Calculated properties

Rb2SnTe5 (I4/mcm, #140) by the study of doping limits (r²SCAN+rVV10, against HSE06's band edges) -> CBM energy minus n-type Fermi-level pinning energy 0.01 eV